First-principles data

crystal & case & functional & remark & substitution energy E$_{sub}$, H on Ni site, μ_H = ½ μ(H$_{2}$, gas), μ_Ni = μ(ferromagnetic bulk Ni) [eV] & energy of segregation from the corresponding site 5.2 Å deep to this site (negative if favorable) [eV] \\
\hline
H in place of one Ni atom 3.4 Å below the ferromagnetic Ni(100) surface & H sits at the side of the vacancy, whose formation is included & rev-vdW-DF2 & this method missed its lab check on pure metals & 1.38 & 0.03 \\